Computed values

According to HSE06+D3(BJ)//r2SCAN+rVV10, a single W adatom on Si(100)-(2×1), with one H on each dimer atom (including any reaction with the surface) (remark: the same calculation in r2SCAN+rVV10 missed its lab check; an atom lies within the surface; it reacts with the surface, and a lower structure may well be missing) has a binding energy against the free atom (positive if bound) of 3.92 eV.
At the RPBE level, a single Ag adatom on the bare Ti termination of TiN(111) (unreacted with the surface) (remark: the same calculation in r2SCAN+rVV10 missed its lab check; the program warned about an electronic state; the slab's magnetism may be an artefact) shows a binding energy against the free atom (positive if bound) of 2.50 eV.
At the RPBE level, a single Co adatom on Ru(0001), with a quarter layer of O in hcp hollows (2×2) (unreacted with the surface) (remark: the same calculation in r2SCAN+rVV10 missed its lab check) shows a binding energy against the free atom (positive if bound) of 2.80 eV.
According to r2SCAN+rVV10, a single Co atom adsorbed on the bare ($\bar{1}$11) surface of monoclinic HfO$_2$ (unreacted with the surface) (remark: this method missed its lab check; rests on an intact structure that is metastable against reacting with the surface) has a binding energy against the free atom (positive if bound) of 2.08 eV.